1. Th5Pb3Ge (P6_3/mcm), (10-10)-oriented surface: the study of adsorption in HSE06+D4 (starting from r²SCAN's structures) H adsorption energy (HSE06+D4) -0.90 eV, S adsorption energy (HSE06+D4) -3.25 eV, E_ads(H) − E_ads(S) (HSE06+D4) 2.35 eV
2. Cs2Cu2ThS4 (C2/m): DFT-HSE06 theoretical smallest direct gap 1.98 eV